{"formula": "dissociation of adsorbed cyclo[CH(SiH₂)CHCHCHCH] into adsorbed Cp and SiH₂ on the Si-terminated (101̄1) surface of hexagonal MoSi₂", "xc": "rev-vdW-DF2", "remark": "this method missed its lab check; no saddle was found on the path", "energy of the proposed path's top above the adsorbed reactant [eV]": 0.88}
{"formula": "m-HfO₂", "case": "In replacing Hf adjacent to an O monovacancy, charge +2, spin 1/2, on the O site with 3 Hf at a mean 2.08 Å, about C1 symmetry, nucleus: O with 3 Hf at 2.04 to 2.20 Å, 2.5 Å from the atom with the most spin", "xc": "PBEsol on HSE06 geometries", "isotropic ¹⁷O hyperfine coupling a [MHz]": -14.9, "axial ¹⁷O hyperfine coupling b (A∥ = a + 2b) [MHz]": -25.7, "quadrupole coupling eQVzz/h of ¹⁷O [MHz]": -2.73, "net spin on the atom (in its Voronoi cell) [electrons]": 0.166}
{"formula": "gaseous HI⁺", "case": "doublet, cation of: hydrogen iodide", "xc": "ωB97X-D3(BJ)", "zero-point energy [eV]": 0.142, "harmonic wavenumber [cm-1]": 2288}
{"formula": "organosilicate glass (SiCOH) with one methyl group to each Si (modelled as Si22C22O33H66)", "case": "one CO molecule, at one cell's bottleneck, centred 1.36 Å from the nearest atom of the undisturbed glass, closest contact C to H 2.55 Å", "xc": "transition-state theory on r²SCAN+rVV10", "remark": "not checked against measurements; the glass is a bond-switching model; a lower path may be missing; the top is approximate, as no saddle converged; uncertain by an order of magnitude or more; a real film may be far more permeable", "log10 of the permeability in mol/(m s Pa) (that cell's, dilute gas, 25 °C)": -17.6, "log10 of the permeability in mol/(m s Pa) (that cell's, dilute gas, 200 °C)": -16.5, "log10 of the permeability in mol/(m s Pa) (that cell's, dilute gas, 400 °C)": -15.9}
{"formula": "the reaction cyclo[CH(SiI2)CHCHCHCH]* → (Cp)* + SiI2* on Ru/Si-terminated CsCl-type RuSi(110)", "xc": "RPBE//rev-vdW-DF2", "remark": "not checked against measurements", "reaction energy (each species adsorbed separately) [eV]": 0.61}
{"formula": "F-terminated Si₀.₅Ge₀.₅(100)-(2×1) with one F per dimer atom", "case": "etch step (*GeF)(*Si)2SiF + HF(g) → (*GeF)(*Si)SiF2 + *SiH (HF breaking the Si-Si back bond), at the Si that starts bonded to F at 1.60, Si at 2.35, Si at 2.36 and Ge at 2.47 Å, whose 2.36 Å bond breaks, 1.22 nm² cell", "xc": "HSE06-D3(BJ)//r²SCAN+rVV10", "remark": "r2SCAN+rVV10 missed its lab check on barriers; one random arrangement of the alloy", "activation barrier (from the adsorbed state) [eV]": 1.74, "transition-state energy (relative to the separated reactants) [eV]": 1.26, "reverse barrier [eV]": 1.95}
{"formula": "*CH₃C(CH₂)C(CH₃)CHO + *O → *CH₃C(CH)C(CH₃)CHO + *OH on Ru(101̄5)", "xc": "optB88-vdW//rev-vdW-DF2", "remark": "the same calculation in rev-vdW-DF2 missed its lab check", "activation barrier from the separately adsorbed reactants [eV]": 2.03}
{"formula": "In-Zn-O in the amorphous phase (In:Zn at. ratio 1:1)", "case": "Zn atom (neighbours O at 1.92, 1.97, 2.00 and 2.12 Å; H at 1.76 Å; nearest metal Zn at 2.88 Å; 1.76 Å from the defect) at interstitial H (charge 0; as H on metal; nearest metals Zn at 1.8 Å, Zn at 1.8 Å, In at 3.6 Å, In at 3.6 Å and Zn at 3.6 Å)", "xc": "LAK on r²SCAN geometries", "remark": "a learned potential made the glass; the isotropic part lacks core polarization; this form is never the stable one in HSE06", "isotropic ⁶⁷Zn hyperfine coupling [MHz]": -61.7, "principal ⁶⁷Zn hyperfine value (smallest in size) [MHz]": -51.3, "principal ⁶⁷Zn hyperfine value (middle in size) [MHz]": -52.3, "principal ⁶⁷Zn hyperfine value (largest in size) [MHz]": -81.5}
{"formula": "antipolar orthorhombic (Pbca) Hf0.5Zr0.5O2 with Al on 6.25% of the cation sites and compensating vacancies on 1.56% of the O sites", "case": "clamped to the polar phase's (001) plane at -3% biaxial strain, in its own lowest orientation, one quasi-random Hf15Zr15Al2O63 cell", "xc": "HSE06 on r²SCAN+rVV10 geometries", "remark": "not checked against measurements", "highest filled level relative to the polar Pca21 film's (aligned at the anions) [eV]": -0.10, "lowest empty level relative to the polar Pca21 film's (aligned at the anions) [eV]": -0.14}
{"formula": "Si-I", "case": "Ge at an interstitial site, net spin 0 μB at charge +2 and 1 μB at charge +1", "xc": "r²SCAN + one-dimensional multiphonon theory with HSE06 coupling", "remark": "one charge is never the lowest (negative U); from an extrapolated curve; near or past the s-wave limit, so it only shows fast capture; such values missed their lab check badly, and real capture can be far faster", "direct multiphonon capture cross-section at 300 K (electron capture at charge +2) [cm²]": 4.7e-13}
{"formula": "Ga₂O₃ (bulk)", "sg": "C2/m", "case": "etch reaction 1/2 Ga2O3(s) + 3 HCl(g) + PMe3(g) → GaCl3(PMe3)(g) + 1.5 H2O(g)", "xc": "rev-vdW-DF2//r²SCAN+rVV10", "remark": "only r2SCAN+rVV10 has a lab check's verdict", "overall reaction energy per atom removed [eV]": -1.68}
{"formula": "InGaZnO₄", "sg": "P2/m", "case": "Ga on the Zn site adjacent to the O self-interstitial, Ga and Zn ordered in rows, charge -1, C1 symmetry", "xc": "RPBE at r²SCAN's lattice", "remark": "further local modes may be missing", "mean distance from O to 2 Ga neighbours (for the defect's O) [Å]": 1.820}
{"formula": "Ni at the Σ5 symmetric tilt grain boundary on the (210) plane with [001] tilt axis in fcc Rh", "case": "one solute atom per 0.81 nm²", "xc": "r2SCAN", "remark": "not checked against measurements; the host has moments that may be an artifact", "free-surface segregation energy from a substitutional site in bulk Rh (negative if bound) (solute at its most stable site on either fracture surface) [eV]": -0.41}
{"formula": "clean (111) facet of Pt", "case": "reaction Hf(NMe2)4 → C8H23HfN4* + H* (by C-H scission; Hf(NMe2)4 = tetrakis(dimethylamido)hafnium) at a full inhibitor layer of bis(dimethylamino)dimethylsilane (bound by SiMe2(NMe2)2 → SiC6H17N2* + ½ H2; 1.2 per nm²), 1.67 nm² cell, gas at 10 Pa", "xc": "transition-state theory on optB88-vdW//r²SCAN+rVV10", "remark": "not checked against measurements; an unconfirmed saddle; other bonds change too; with estimated vibrations", "Arrhenius activation energy of the reaction from the adsorbed state (250 °C) [eV]": 0.67, "log10 of the rate constant of the reaction from the adsorbed state in s⁻¹ (250 °C)": 6.6, "log10 of the reverse rate constant in s⁻¹ (250 °C)": 5.7, "log10 of the reaction probability per collision (250 °C)": -3.6}
{"formula": "amorphous In-Ga oxide (In:Ga = 1:2)", "case": "In atom (neighbours O at 2.09, 2.09 and 2.28 Å; nearest metal Ga at 3.04 Å; 2.22 Å from the defect) with the most spin in its sphere at an O vacancy holding one H (charge 0; as H on metal; the missing O was bonded to 2 In and 1 Ga; nearest metals Ga at 1.8 Å, In at 2.2 Å, In at 2.3 Å, Ga at 3.0 Å and Ga at 3.4 Å)", "xc": "LAK on r²SCAN geometries", "remark": "not checked against measurements; a learned potential made the glass; the isotropic part lacks core polarization; this form is never the stable one in HSE06", "isotropic ¹¹⁵In hyperfine coupling [MHz]": 7875, "principal ¹¹⁵In hyperfine value (smallest in size) [MHz]": 7772, "principal ¹¹⁵In hyperfine value (middle in size) [MHz]": 7776, "principal ¹¹⁵In hyperfine value (largest in size) [MHz]": 8078}
{"formula": "Al/Co-terminated CoAl(110): AlH₂(N(CH₃)₃)* -> AlH(N(CH₃)₃)* + H*", "xc": "r²SCAN+rVV10//rev-vdW-DF2", "remark": "the same calculation in rev-vdW-DF2 missed its lab check; the slab's lower magnetic state isn't used", "activation barrier from the adsorbed reactant [eV]": 0.01}
{"formula": "single C adatom on the W(110) surface", "xc": "transition-state theory on PBEsol with r²SCAN+rVV10's prefactor", "remark": "the same calculation in r2SCAN+rVV10 missed its lab check on barriers", "rate per path of hopping in the easiest direction (25 °C) [s⁻¹]": 8.8e-08, "rate per path of hopping in the easiest direction (100 °C) [s⁻¹]": 0.00092, "rate per path of hopping in the easiest direction (250 °C) [s⁻¹]": 35, "rate per path of hopping in the easiest direction (400 °C) [s⁻¹]": 12000}
{"formula": "neutral Ar atom interacting with a neutral Lu atom in vacuum", "case": "lowest electronic state found, positive if the Lu end is positive", "xc": "scalar-relativistic r²SCAN", "dipole moment (0.7 Å apart) [D]": -1.40, "dipole moment (0.8 Å apart) [D]": -0.51, "dipole moment (0.9 Å apart) [D]": 0.37, "dipole moment (1 Å apart) [D]": 0.15, "dipole moment (1.1 Å apart) [D]": -1.06, "dipole moment (1.2 Å apart) [D]": -0.26}
{"formula": "the gas-phase reaction Hf(CH3O)3Cp + HOSiH2OSiH2OH → Hf(OSiH2OSiH2OH)(CH3O)3 + CpH", "case": "second reactant: a molecular model of a pair of neighbouring silanols; surface modeled: silica", "xc": "ωB97X-D3(BJ)", "Hf-C distance (reacting bond in the first reactant) [Å]": 2.51, "Hf-C Mayer bond order (reacting bond in the first reactant)": 1.56, "Hirshfeld charge on the Hf in the first reactant [e]": 0.73, "H-O distance (reacting bond in the second reactant) [Å]": 0.97, "H-O Mayer bond order (reacting bond in the second reactant)": 0.93}
{"formula": "CCHCHCHCHC* → CCHCHCHCC* + H* on Ir(111)", "xc": "harmonic transition-state theory on rev-vdW-DF2", "remark": "this method missed its lab check on barriers", "log10 of the forward rate constant in s⁻¹ (200 °C)": -1.3, "log10 of the forward rate constant in s⁻¹ (300 °C)": 1.4, "log10 of the forward rate constant in s⁻¹ (400 °C)": 3.4, "log10 of the backward rate constant in s⁻¹ (300 °C, per site at unit coverages)": 3.5}
{"formula": "gaseous ZrF4", "case": "10 Pa in 100 Pa of N2", "xc": "unimolecular rate theory on PBE0-D3(BJ)", "remark": "the same calculation in ωB97M-V missed its lab check on main-group rates; faster routes may be missing", "log10 of an upper bound on the total one-step unimolecular decomposition rate in s⁻¹ (100 °C)": -71.9, "log10 of an upper bound on the total one-step unimolecular decomposition rate in s⁻¹ (200 °C)": -52.9, "log10 of an upper bound on the total one-step unimolecular decomposition rate in s⁻¹ (300 °C)": -40.7, "log10 of an upper bound on the total one-step unimolecular decomposition rate in s⁻¹ (400 °C)": -32.3}
{"formula": "a shorted capacitor of monoclinic (P21/c) ZrO2 (001) between Mo(110) electrodes", "case": "8 cation planes thick, clamped to the polar phase's lattice, twofold axis a along the polar phase's long axis, bcc Mo strained to fit the film, abrupt single-domain model, planes counted from an interface, mean of both sides", "xc": "r²SCAN+rVV10", "remark": "not checked against measurements", "density of states at the Fermi level in cation plane 1 [per eV per cation]": 0.105, "density of states at the Fermi level in cation plane 2 [per eV per cation]": 0.0043, "density of states at the Fermi level in cation plane 3 [per eV per cation]": 0.00030, "density of states at the Fermi level in cation plane 4 [per eV per cation]": 1.95e-05}
{"formula": "a free-standing (001) film of 4 cation layers cut from polar orthorhombic (Pca21) ZrO2", "case": "polar axis c, in-plane lattice relaxed, with areas as cut, bare, faces named by its polarization as cut", "xc": "PBEsol on r²SCAN+rVV10 geometries", "remark": "not checked against measurements; the film left that phase as it relaxed, and what it became depends on the search", "excess energy per surface area (mean of both faces, relative to the crystal) [J/m²]": 0.829, "energy relative to the bulk monoclinic (P21/c) phase [meV per cation]": 397.6, "vacuum level at the polarization's positive face minus that at its negative face [eV]": 0.00}
{"formula": "zinc-blende-type AlN alloyed with Gd at a cation fraction of 4.17%", "case": "stress-free, one quasi-random Al46Gd2N48 cell", "xc": "r²SCAN+rVV10", "remark": "not checked against measurements", "energy relative to the wurtzite phase [meV per formula unit]": 54.5}